Computed values

DFT-PBEsol predicts that cubic nickel (Ni) (#225) (under (111)[$\bar{1}$$\bar{1}$2] shear, all other stress components relaxed) (remark: past the first instability in PBEsol) has a distance between the Ni-Ni neighbours that the load stretches most (at 17.5% shear strain) of 2.606 Å, a distance between the Ni-Ni neighbours that the load stretches most (at 21% shear strain) of 2.651 Å, a distance between the Ni-Ni neighbours that the load stretches most (at 24.5% shear strain) of 2.698 Å, a distance between the Ni-Ni neighbours that the load stretches most (at 28% shear strain) of 2.748 Å and a distance between the Ni-Ni neighbours that the load stretches most (at 31.5% shear strain) of 2.800 Å.
RPBE//r²SCAN+rVV10 gives the reaction C2H5* → C2H5(g) (desorption of a radical) at a surface N atom on otherwise H-terminated InN(000$\bar{1}$) (three-quarters of the surface atoms H-terminated, an adjacent N among them, A = 1.30 nm² per cell) (remark: not checked against measurements) a desorption energy of 2.96 eV.
r²SCAN with a full core hole gives an O atom (neighbours Zn at 2.04 Å (which has 4 O), Zn at 2.08 Å (4 O), In at 2.19 Å (4 O), In at 2.20 Å (6 O); 2.49 Å from the defect) at an O vacancy (charge +2; the missing O was bonded to 4 In; nearest metals In at 2.4 Å, In at 2.4 Å, In at 2.5 Å, In at 2.7 Å and Zn at 3.0 Å) in amorphous InZnO_x (In/Zn = 1/2) (remark: such values missed their lab check; a learned potential made the glass; the structure isn't a minimum in HSE06) a shift of the onset of the O K-edge absorption (relative to the same atom without the defect) of 0.16 eV and a shift of the centroid of the O K-edge absorption (relative to the same atom without the defect) of -0.49 eV.
HSE06 on r²SCAN geometries gives a Zn atom (bonded to 4 O; 3.85 Å from the defect) at an O vacancy (charge 0; the missing O was bonded to 4 In; nearest metals In at 1.7 Å, In at 2.4 Å, In at 2.5 Å, In at 2.8 Å and Zn at 3.7 Å) in amorphous In-Zn oxide (In:Zn = 2:1) (remark: such values missed their lab check; a learned potential made the glass; includes a lasting rearrangement of the glass) a quadrupole coupling C_Q of ⁶⁷Zn of -15.0 MHz.